Calculated properties

Task: estimate the vdW-DF-C09 result for niobium incorporated on the tantalum sublattice (Nb_Ta) in TaTi3Si4 (Pmmm, orthorhombic) (1 in 4).
Answer: electronic density of states near the Fermi level (within about 0.4 eV) 0.604 states/eV per atom